{"compound": "the third transition state in the aqueous cleavage of the Ti-O bond of Ti(OH)3-OTi(OH)3 (a cluster model of TiO2) by oxalic acid", "system": "3 further explicit waters, etchant at 1 mol/L, a path on which the metal first binds the new group; at this point: Ti-O breaks", "method": "ωB97M-V/SMD//B3LYP-D4", "Wiberg bond index of the Ti–O bond to the leaving group": 0.14, "IAO charge on the central Ti atom [e]": 1.51, "partial charge on the leaving oxygen from intrinsic atomic orbital analysis [e]": -0.64}
{"compound": "the second intermediate in the aqueous cleavage of the Ti-O bond of TiF3-OSi(OH)3 (a cluster model of a silicate of Ti) by HF2⁻", "system": "3 further explicit waters, etchant at 1 mol/L, a path on which the metal first binds the new group; at this point: with the bond whole and a new group other than water on the metal", "method": "ωB97M-V/SMD//B3LYP-D4", "Wiberg bond index of the Ti–O bond to the leaving group": 0.72, "IAO charge on the central Ti atom [e]": 1.63, "partial charge on the leaving oxygen from intrinsic atomic orbital analysis [e]": -0.95}
{"compound": "Ti(OH)3-OTi(OH)3 cluster model of TiO2 at the second transition state of titanium–oxygen bond scission by H2PO4⁻ in aqueous medium", "system": "3 further explicit waters, etchant at 1 mol/L, a path on which the metal first binds the new group; at this point: Ti-O breaks", "method": "ωB97M-V/SMD//B3LYP-D4", "Wiberg bond index of the Ti–O bond to the leaving group": 0.08, "IAO charge on the central Ti atom [e]": 1.50, "partial charge on the leaving oxygen from intrinsic atomic orbital analysis [e]": -0.70}